Simulation summary

| Formula | System | Method | Remark | Segregation energy per In atom from the film center, negative if favored [eV per In] |
|---|---|---|---|---|
| free-standing wurtzite (P6_3mc) GaN(10$\bar{1}$0) slab with 6 cation layers | 2×1 cell, bare, doped with 1 In for Ga per 33 Å² cell, dopants in the second cation layer | one-shot HSE06 on r²SCAN+rVV10 orbitals and geometries | the same calculation in r2SCAN+rVV10 missed its lab check | -0.079 |